DFT results

When Nb5Ga2Ge in I4/mcm is calculated with DFT-r2SCAN, the CIELAB lightness L* is 76, the a* (CIELAB colour) is 1, the b* is 2 and the C* value in CIELAB color space is 2.